DFT results

CoFe₂O₄ (Fd-3m) by GGA-PBE => lattice constant a 8.137 Å [observed: a = 8.39 Å (spinel, 298 K)]
Ge9Si (Cm) by DFT-LDA => lattice constant a 6.865 Å, lattice constant b 3.964 Å, lattice constant c 16.34 Å
Si3Ge3N8 (Pm), Al substituting for Ge (site 3 of 3), 16.7% Al by GGA-PBEsol => lattice constant a 7.819 Å, lattice constant b 2.988 Å, lattice constant c 7.857 Å, mean distance from the doped site to its 4 nearest neighbours 1.837 Å, change in volume per atom 0.267 %
ordered Cd₀.₅Hg₀.₅ZnPBr (Pmm2) by GGA-PBEsol => lattice constant a 4.081 Å, lattice constant b 8.714 Å, lattice constant c 5.809 Å, density 5.349 g/cm³, mean distance to the nearest neighbour 2.430 Å, mean distance from Br to its 2 nearest neighbours 2.678 Å